Computed values

Compound	Space group	System	Theory	Remark	Result
a-InGaZnO4 model prepared by cooling at 3 K/ps	-	O atom (bonded to 3 In and 1 Ga; 3.68 Å from the defect) at an O vacancy (charge +2; the missing O was bonded to 2 In, 1 Ga and 1 Zn; nearest metals In at 2.0 Å, Zn at 2.1 Å, Ga at 2.3 Å, In at 2.8 Å and In at 2.8 Å)	LAK on r2SCAN geometries	such values missed their lab check; a learned potential made the glass; includes a lasting rearrangement of the glass	C_Q(¹⁷O) -2.46 MHz
alpha-quartz SiO2	P3221, no. 154	complex formed by substitutional P on the Si site and an O self-interstitial (P_Si–O_i), charge +1, C1 symmetry, atom: the defect's O, with 1 O and 1 P as neighbours	r2SCAN meta-GGA	-	angle between the adjacent O–O and O–P bonds 102 °